| compound | symmetry | case | theory | E_vac − E_CBM [eV] |
|---|---|---|---|---|
| ordered Cd₀.₅Hg₀.₅Te | P3m1 | (11-20) surface, 4.5 Å thick layer | LDA | 3.62 |
| sodium antimonite | C2/c | (001) surface, 8.7 Å thick layer | PBEsol | 2.92 |
| HfZrO4 | - | (001) film, about 8 Å thick ({101} on the underlying tetragonal axes), with Se for the outermost O | r2SCAN+rVV10 | 4.90 |
| ZnTiMoO₆ | Cm | (010) surface, 5.5 Å thick layer | PBE | 5.09 |